| formula | space group | functional | calculated excess of the least direct gap over the band gap in mBJ [eV] |
|---|---|---|---|
| HgSrSiS₄ | Ama2 | mBJ | 0.40 |
| lithium cadmium tin telluride (Li₂CdSnTe₄) | I4̄ | mBJ | 0.15 |
| mercury chromium fluoride (HgCrF₈) | R3̄ | mBJ | 0.00 |
| zinc tin antimonide (ZnSnSb₂) | I4̄2d | mBJ | 0.00 |
| RbNaP2O6 | P1 | mBJ | 0.02 |
| Ca₃GeSe₄ | R3m | mBJ | 0.00 |
| strontium magnesium cadmium phosphide (SrMgCdP₂) | P3m1 | mBJ | 0.09 |
| RhGeSi₂As₃ | P1 | mBJ | 0.48 |